r2SCAN+rVV10 gives CaEuTe₂ (R3̄m, #166) an imaginary dielectric function ε2 (interband only) at 3 eV of 3.9 and an imaginary dielectric function ε2 (interband only) at 5 eV of 7.8.

DFT-r2SCAN predicts that ZrPdAuZn (F4̄3m, #216) has an imaginary dielectric function ε2 (interband only) at 0.5 eV of 101, an imaginary dielectric function ε2 (interband only) at 0.75 eV of 50, an imaginary dielectric function ε2 (interband only) at 1 eV of 23, an imaginary dielectric function ε2 (interband only) at 1.25 eV of 14, an imaginary dielectric function ε2 (interband only) at 1.5 eV of 10 and an imaginary dielectric function ε2 (interband only) at 2 eV of 9.1.

DFT-r2SCAN gives Ca2Pt3AuZn4 (P-4m2) an imaginary dielectric function ε2 (interband only) at 3 eV of 8.4 and an imaginary dielectric function ε2 (interband only) at 5 eV of 4.6.

DFT-r2SCAN predicts that ZrNbMo₂ (P4/mmm, #123) has an imaginary dielectric function ε2 (interband only) at 0.5 eV of 80, an imaginary dielectric function ε2 (interband only) at 0.75 eV of 53, an imaginary dielectric function ε2 (interband only) at 1 eV of 35, an imaginary dielectric function ε2 (interband only) at 1.25 eV of 31, an imaginary dielectric function ε2 (interband only) at 1.5 eV of 17 and an imaginary dielectric function ε2 (interband only) at 2 eV of 17.

DFT-r2SCAN predicts that Sc4ZrRu5 (P4/mmm) has an imaginary dielectric function ε2 (interband only) at 3 eV of 14 and an imaginary dielectric function ε2 (interband only) at 5 eV of 11.

DFT-r2SCAN gives Ba₂MgPt₄Sn₃ (P4̄m2, #115) an imaginary dielectric function ε2 (interband only) at 0.5 eV of 71, an imaginary dielectric function ε2 (interband only) at 0.75 eV of 43, an imaginary dielectric function ε2 (interband only) at 1 eV of 25, an imaginary dielectric function ε2 (interband only) at 1.25 eV of 19, an imaginary dielectric function ε2 (interband only) at 1.5 eV of 16 and an imaginary dielectric function ε2 (interband only) at 2 eV of 13.

DFT-r2SCAN predicts that V₅Mo₂Al (I4/mmm, #139) has an imaginary dielectric function ε2 (interband only) at 3 eV of 27 and an imaginary dielectric function ε2 (interband only) at 5 eV of 10.

DFT-r2SCAN predicts that Eu₂Sc₂Ge₂O (I4/mmm, #139) has an imaginary dielectric function ε2 (interband only) at 0.5 eV of 29, an imaginary dielectric function ε2 (interband only) at 0.75 eV of 21, an imaginary dielectric function ε2 (interband only) at 1 eV of 14, an imaginary dielectric function ε2 (interband only) at 1.25 eV of 14, an imaginary dielectric function ε2 (interband only) at 1.5 eV of 13 and an imaginary dielectric function ε2 (interband only) at 2 eV of 14.

DFT-r2SCAN predicts that CeCo₃B₂ (P6/mmm, #191) has an imaginary dielectric function ε2 (interband only) at 0.5 eV of 29, an imaginary dielectric function ε2 (interband only) at 0.75 eV of 36, an imaginary dielectric function ε2 (interband only) at 1 eV of 36, an imaginary dielectric function ε2 (interband only) at 1.25 eV of 35, an imaginary dielectric function ε2 (interband only) at 1.5 eV of 29 and an imaginary dielectric function ε2 (interband only) at 2 eV of 27.

DFT-r2SCAN gives Ni₃Cu (Pm3̄m, #221) an imaginary dielectric function ε2 (interband only) at 3 eV of 10 and an imaginary dielectric function ε2 (interband only) at 5 eV of 4.6.

DFT-r2SCAN predicts that Ba3Ru(CN)3 (P63/m) has an imaginary dielectric function ε2 (interband only) at 3 eV of 8.1 and an imaginary dielectric function ε2 (interband only) at 5 eV of 2.6.

DFT-r2SCAN gives SrPtSi (P2₁3, #198) an imaginary dielectric function ε2 (interband only) at 0.5 eV of 16, an imaginary dielectric function ε2 (interband only) at 0.75 eV of 21, an imaginary dielectric function ε2 (interband only) at 1 eV of 27, an imaginary dielectric function ε2 (interband only) at 1.25 eV of 24, an imaginary dielectric function ε2 (interband only) at 1.5 eV of 18 and an imaginary dielectric function ε2 (interband only) at 2 eV of 18.

DFT-r2SCAN predicts that Mg₄RuIrGe₂ (P6̄m2, #187) has an imaginary dielectric function ε2 (interband only) at 0.5 eV of 14, an imaginary dielectric function ε2 (interband only) at 0.75 eV of 13, an imaginary dielectric function ε2 (interband only) at 1 eV of 11, an imaginary dielectric function ε2 (interband only) at 1.25 eV of 21, an imaginary dielectric function ε2 (interband only) at 1.5 eV of 15 and an imaginary dielectric function ε2 (interband only) at 2 eV of 13.

DFT-r2SCAN gives Mn₂CoAl (P4mm, #99) an imaginary dielectric function ε2 (interband only) at 3 eV of 18 and an imaginary dielectric function ε2 (interband only) at 5 eV of 8.6.

DFT-r2SCAN predicts that Ba₂Pd₅Pt₅ (Pmmm, #47) has an imaginary dielectric function ε2 (interband only) at 3 eV of 10 and an imaginary dielectric function ε2 (interband only) at 5 eV of 5.2.

DFT-r2SCAN gives Ag₆InGa₅ (C2/m, #12) an imaginary dielectric function ε2 (interband only) at 0.5 eV of 56, an imaginary dielectric function ε2 (interband only) at 0.75 eV of 47, an imaginary dielectric function ε2 (interband only) at 1 eV of 37, an imaginary dielectric function ε2 (interband only) at 1.25 eV of 32, an imaginary dielectric function ε2 (interband only) at 1.5 eV of 26 and an imaginary dielectric function ε2 (interband only) at 2 eV of 16.

r2SCAN+rVV10 predicts that La3BiTe2 (P-3m1) has an imaginary dielectric function ε2 (interband only) at 3 eV of 7.2 and an imaginary dielectric function ε2 (interband only) at 5 eV of 9.4.

DFT-r2SCAN gives Pd₆Cu₂Zn (C2/m, #12) an imaginary dielectric function ε2 (interband only) at 0.5 eV of 122, an imaginary dielectric function ε2 (interband only) at 0.75 eV of 63, an imaginary dielectric function ε2 (interband only) at 1 eV of 43, an imaginary dielectric function ε2 (interband only) at 1.25 eV of 37, an imaginary dielectric function ε2 (interband only) at 1.5 eV of 28 and an imaginary dielectric function ε2 (interband only) at 2 eV of 18.

r2SCAN+rVV10 gives CaZrSb (I4/mmm) an imaginary dielectric function ε2 (interband only) at 3 eV of 10 and an imaginary dielectric function ε2 (interband only) at 5 eV of 11.

DFT-r2SCAN gives Hf₂MoGa (P4/mmm, #123) an imaginary dielectric function ε2 (interband only) at 0.5 eV of 44, an imaginary dielectric function ε2 (interband only) at 0.75 eV of 26, an imaginary dielectric function ε2 (interband only) at 1 eV of 20, an imaginary dielectric function ε2 (interband only) at 1.25 eV of 17, an imaginary dielectric function ε2 (interband only) at 1.5 eV of 18 and an imaginary dielectric function ε2 (interband only) at 2 eV of 24.

DFT-r2SCAN gives Sc₅Pd₄Sn (P4/mmm, #123) an imaginary dielectric function ε2 (interband only) at 3 eV of 8.4 and an imaginary dielectric function ε2 (interband only) at 5 eV of 13.

DFT-r2SCAN predicts that Sc₃AgN (P4/mbm, #127) has an imaginary dielectric function ε2 (interband only) at 0.5 eV of 29, an imaginary dielectric function ε2 (interband only) at 0.75 eV of 27, an imaginary dielectric function ε2 (interband only) at 1 eV of 20, an imaginary dielectric function ε2 (interband only) at 1.25 eV of 17, an imaginary dielectric function ε2 (interband only) at 1.5 eV of 11 and an imaginary dielectric function ε2 (interband only) at 2 eV of 13.

DFT-r2SCAN gives Ti₃TaW (C2/m, #12) an imaginary dielectric function ε2 (interband only) at 0.5 eV of 111, an imaginary dielectric function ε2 (interband only) at 0.75 eV of 65, an imaginary dielectric function ε2 (interband only) at 1 eV of 43, an imaginary dielectric function ε2 (interband only) at 1.25 eV of 31, an imaginary dielectric function ε2 (interband only) at 1.5 eV of 25 and an imaginary dielectric function ε2 (interband only) at 2 eV of 19.

DFT-r2SCAN gives LaGa₂Al (Ama2, #40) an imaginary dielectric function ε2 (interband only) at 0.5 eV of 40, an imaginary dielectric function ε2 (interband only) at 0.75 eV of 39, an imaginary dielectric function ε2 (interband only) at 1 eV of 39, an imaginary dielectric function ε2 (interband only) at 1.25 eV of 42, an imaginary dielectric function ε2 (interband only) at 1.5 eV of 44 and an imaginary dielectric function ε2 (interband only) at 2 eV of 27.